According to PBEsol, MnIr2 (Cmmm, no. 65) (+1.2% [010] uniaxial strain) has a DOS near EF (about ±0.2 eV) of 1.006 states/eV per atom, a spin polarization near EF of 18.99 %, a largest single-site spin moment (m_max) of 2.386 μ_B and an energy difference ΔE with respect to the unstrained lattice of 1.269 meV/atom.
According to LDA, AgGaSe2O8 (C2/m, no. 12) has a formation energy from the elements of -1.07 eV per atom.